Calculated properties

## AgHg2InTe3Se [Cm]
MS0 results
mixing enthalpy with respect to I-42m AgHg2InSe4 and I-42m AgHg2InTe4: 4.975 meV atom⁻¹